| Crystal | Space group | Case | Method | Remark | Result |
|---|---|---|---|---|---|
| diamond(100)-(2×1), with one H on each dimer atom, after replacing 7.9 H per nm² by Cl | - | 1.01 nm² cell | HSE06//r2SCAN+rVV10 | r2SCAN+rVV10 missed its lab check on level shifts | surface-modification-induced change in vacuum level relative to the electrostatic potential at the slab center 2.26 eV |
| N on O's site with added H near the interface of amorphous Al2O3 on amorphous InGaZn4O7 | - | 2.2 Å into the amorphous InGaZn4O7 from interface 1 | HISS | one site in one model; a metastable level in HSE06; the passivant doesn't stay bonded at the defect; includes a wider rearrangement of the stack; an unsure charge correction; the same calculation in HSE06 missed its lab check | trap energy ET − EV for the +4/+3 transition, with respect to the a-InGaZn4O7 valence band 1.84 eV |
| alpha-Al2O3 | R-3c | La on Al's site next to Zr on Al's site, charge -1, spin 1, about C1 symmetry, nucleus: O with 3 Al at 1.82 to 2.02 Å and 1 La at 2.42 Å, 3.35 Å from the atom with the most spin | r2SCAN on HSE06 geometries | in a test radical the isotropic part was over 25% off the all-electron value | ¹⁷O A_iso -7.13 MHz; ¹⁷O dipolar hyperfine coupling T (A∥ = a_iso + 2T) -1.70 MHz |
| non-crystalline Ga-Zn oxide of metal composition Ga:Zn = 1:1 | - | O atom (bonded to 2 Ga and 2 Zn; 2.36 Å from the defect) at an O vacancy (charge +2; the missing O was bonded to 1 Ga and 2 Zn; nearest metals Zn at 1.9 Å, Ga at 2.4 Å, Zn at 2.4 Å, Ga at 2.7 Å and Zn at 2.8 Å) | r²SCAN | not checked against measurements; a learned potential made the glass; without the cell's charged background, about 0.2 eV higher per unit of positive charge; with the core hole its sign may differ | O 1s binding energy shift in the initial-state approximation, relative to the O mean in the pristine film 0.52 eV; change in the atom's initial-state O 1s binding energy on introducing the defect 0.45 eV |
| CoSi (cobalt monosilicide) | #198 | V_Co–H complex, H next to 2 Co and 1 Si | r²SCAN | - | smallest ħω of the three localized H modes in a rigid host lattice 83 meV; second-lowest of the three local vibrational mode energies of H (host atoms fixed) 126 meV; highest H vibrational frequency ħω in the rigid-lattice approximation 167 meV |
| α-cristobalite SiO2(101) with 4.9 NH2 per nm² | - | band of the symmetric N-H stretch of NH2 bonded to Si (2 modes per cell) at the reacting site after the step N-H* + HfCl4 → N-HfCl3* + HCl, 1.6 nm² cell | HSE06-D3(BJ) | not checked against measurements; one of several forms of this termination; the product may have lower forms | infrared intensity per cell for polarization perpendicular to the surface 17 km/mol |
| Cu3Sn | Pmmn | D0a structure, axes b < c < a, in tension along [100], other stresses relaxed | r²SCAN | - | d(Cu–Cu) (most elongated Cu–Cu bond, tensile strain ε = 10%) 3.109 Å; d(Cu–Cu) (most elongated Cu–Cu bond, tensile strain ε = 10.6%) 3.114 Å; d(Cu–Cu) (most elongated Cu–Cu bond, tensile strain ε = 11.2%) 3.121 Å; d(Cu–Cu) (most elongated Cu–Cu bond, tensile strain ε = 12.5%) 3.134 Å |
| (2×2)-O/Ir(111), 0.25 ML in fcc hollow sites | - | band of the antisymmetric Ru-C stretch of CH bonded to two C and Ru (mixed with the skeletal bend at Ru bonded to 10 C; skeletal bend at C bonded to three C and Ru; the higher in wavenumber of 2 such; one mode per cell) at the reacting site after the step Ru(EtCp)2 → C14H17Ru* + H* (Ru(EtCp)2 dissociates at a C-H bond of an ethyl's CH3), 1.0 nm² cell | r2SCAN+rVV10 | such values missed their lab check in r2SCAN+rVV10; the product may have lower forms | band position (harmonic approximation) 448 cm-1; harmonic wavenumber with deuterium substituted for hydrogen 422 cm-1 |
| CCCHCHCC adsorbed on Rh(100) | - | - | rev-vdW-DF2 | - | Bader charge on the adsorbate (net) -0.98 e; work-function difference between the surface with and without the adsorbate, one adsorbate per 1.16 nm² -0.39 eV; maximum harmonic vibrational wavenumber of the adsorbate 3042 cm-1 |
| a-In–Ga–Zn–O with cation ratio In:Ga:Zn = 3:2:1 | - | O atom (bonded to 1 In and 3 Ga at 1.91 to 2.13 Å), defect-free, quenched sample 7 | HSE06 on r2SCAN geometries | such values missed their lab check; a learned potential made the glass | ¹⁷O NMR quadrupolar coupling parameter C_Q 1.61 MHz |
| BP (boron phosphide) | #216 | in tension along [111], other stresses relaxed | r²SCAN | - | elastic strain energy per atom under a tensile strain of 15% 252.2 meV/atom; elastic strain energy per atom under a tensile strain of 17.5% 317.1 meV/atom |
| diamond-cubic germanium | - | (S(Ge)–O(i)) defect complex, at the measured lattice, charge +1, Cs symmetry, atom: the defect's S, with 4 Ge and 1 O as neighbours | r²SCAN | the cell may be too small | largest eigenvalue of the on-site force-constant matrix (all other atoms held fixed) 10.1 eV/Å²; on-site force constant along the intermediate principal axis (all other atoms fixed) 4.23 eV/Å²; lowest eigenvalue of the single-atom Hessian (all other atoms frozen) 3.20 eV/Å² |
| interstitially incorporated Hf in amorphous Si3N4 | - | charge +4, Fermi level at mid-gap, mean over cells' lowest sites | DD-PBE0 on r2SCAN geometries | not checked against measurements; a learned potential made the glass; the guest binds to a flaw of the glass in some cells | solution energy relative to a free Hf atom -4.35 eV |
| the reaction NH2* → NH* + H* on Mo(321) precovered with 14.4 NH per nm² | - | 1.11 nm² cell | RPBE//rev-vdW-DF2 | not checked against measurements; the search may have missed a lower arrangement of the layer | energy of reaction with all species adsorbed separately 0.13 eV |
| monoclinic HfO2 | P21/c | Sr on Hf's site next to Ta on Hf's site, charge -2, spin 1/2, about C1 symmetry, nucleus: Hf with 7 O at 2.05 to 2.23 Å, 3.4 Å from the atom with the most spin | r2SCAN on HSE06 geometries | - | Voronoi atomic spin population ρ 0.010 electrons |
| bare ZrN(100) surface | - | etch step ClF3(g) → Cl (on 1 Zr) + 3 F (each on 1 Zr) (ClF3 breaking its Cl-F bond), 1.36 nm² cell | rev-vdW-DF2//r2SCAN+rVV10 | not checked against measurements | ΔE from the separated reactants to the product -14.96 eV |
| NbSi2 (niobium disilicide) | #180 | suspended (10-10)-oriented film, 1.2 nm in thickness,, 17 atomic layers, both faces Si-terminated and cut 0.66 Å above the next Si layer, 300 K, current along [1-210], by projection on atomic spheres | r²SCAN | - | relative contribution of atomic layer 13 from the top (silicon) to the ballistic conductance 1.3 %; relative contribution of atomic layer 14 from the top (silicon) to the ballistic conductance 1.5 %; relative contribution of atomic layer 15 from the top (niobium) to the ballistic conductance 19.2 %; relative contribution of atomic layer 16 from the top (silicon) to the ballistic conductance 0.9 %; relative contribution of atomic layer 17 from the top (silicon) to the ballistic conductance 5.4 % |
| A-type lanthanum oxide | - | Ti(La), net spin 1 μB at charge 0 and 0 μB at charge -1, in a metastable form at charge -1 | HSE | a lower electronic state was found; the host itself traps this carrier about as well | (−1/0) charge transition level above the VBM 5.01 eV; (−1/0) charge transition level below the CBM 0.23 eV |
| BaF2 (111) surface | - | reaction Ba(OCH3)* + F* + Si(CH3)3(OCH3)(g) → Ba(OCH3)2* + SiF(CH3)3(g) at a top Ba atom (originally bonded to 7 F), 1.48 nm² cell | r2SCAN+rVV10 | not checked against measurements | reaction energy ΔE for taking up the ligand 0.33 eV |
| Na2Si2O5 glass | - | reaction Na-O + H2 → Na-H + H-O of one molecule with one Na-O bond, at one 2.34 Å bond picked for a low transition state and for a low product, with the attacked Na bonded to 4 O, and the leaving O to 1 Si and 3 Na at angles of 101°, 104° and 135° to the bond | r2SCAN+rVV10 | this method missed its lab check on reaction energies; a learned potential made the glass; other bonds change too; the search is unsure in glasses with a metal; the attacked bond doesn't fully break | reaction Gibbs energy at 25 °C and 1 bar partial pressure of each gas 1.00 eV; reaction Gibbs energy at 400 °C and 1 bar partial pressure of each gas 1.50 eV; reaction Gibbs energy at 900 °C and 1 bar partial pressure of each gas 2.16 eV |
| reaction of WO2(NH2)Cl with NH3 to form WO2(NH2)2 and HCl in the gas phase | - | - | PW6B95-D3(BJ)//ωB97X-D3(BJ) | the same calculation in ωB97M-V missed its lab check on activation energies | activation enthalpy at 298 K relative to the separated reactants on the singlet surface 57.8 kJ mol⁻¹ |
| BeO (beryllium oxide) | #186 | wurtzite structure, in shear on (10-10) along [-12-10], other stresses relaxed | r²SCAN | - | small-strain shear modulus 166 GPa |
| Si-doped 2H-MoSe2 (P63/mmc) with 2.08% of Se sites substituted (6.7×10²⁰ cm⁻³) | - | bulk layered crystal, periodic array of neutral dopants, at the undoped r2SCAN+rVV10 lattice, no spin-orbit coupling | r2SCAN on r2SCAN+rVV10 geometries | not checked against measurements | v/v0 of the valence band, unfolded, at the energy one hole per dopant would reach 0.81; retained spectral weight of the unfolded valence band at the energy corresponding to one hole per dopant 79 %; Si contribution to the valence band at the one-hole-per-dopant level 1.0 %; replaced-atom fraction of the undoped host valence band at the level that one hole per dopant would reach 0.5 % |
| the gas-phase dissociative ionization e⁻ + WCl5(SH) → WCl5 + SH⁺ + 2 e⁻ | - | - | CCSD(T)//ωB97X-D3(BJ) | not checked against measurements; some of this molecule's thresholds have a large triples correction | reaction threshold energy from thermochemistry at 0 K 11.76 eV |